Formula  Symmetry  System  Theory  Result
ZnHg2Cd2S5  I-4m2  (100) slab, 6.1 Å thick  DFT-PBEsol  electron affinity 4.36 eV
Al2Cu5V  Pmmm  neutral aluminum-on-copper antisite defect (Al_{Cu}) (next to 4 Al, 2 Cu and 2 V), 32-atom supercell, elemental reference states  PET-OMat-S (machine-learned potential)  defect formation energy 0.04 eV
Cd5S3SeTe  Imm2  (010) slab, 4.3 Å thick  hybrid DFT (HSE06)  ionization potential 5.74 eV
BiSc3Te2  Immm  (001) slab, 12.4 Å thick  HSE12s  density of states within about 0.2 eV of the Fermi level 0.678 states/eV per atom